DFT results

optB88-vdW//r²SCAN+rVV10 predicts that the reaction MoCl5 → MoCl4* + Cl* at a full inhibitor layer of butanethiol (bound by BuSH → C4H9S* + ½ H2; 5.9 per nm²) on Mo (110), bare (A = 1.54 nm² per cell) (remark: not checked against measurements; its electronic state is in doubt; the inhibitors move aside, over an unknown barrier) has a final-state energy with products adsorbed, relative to reactants at infinite separation of -0.98 eV.
rev-vdW-DF2 gives the reaction cyclo[C(CC)CCCHCHCH]* → cyclo[C(C)CCCHCHCH]* + C* on Ru(10-15) (remark: not checked against measurements) a reaction energy E_rxn, non-interacting separate adsorbates of -0.10 eV.